LDA predicts that Zr6SnGeSi2 (Amm2) (remark: doubtful: it includes the strain energy of another functional's geometry) has a Zr3GeSi–Zr3SnSi mixing energy (Cmmm endmembers as reference) of 5.327 meV per atom.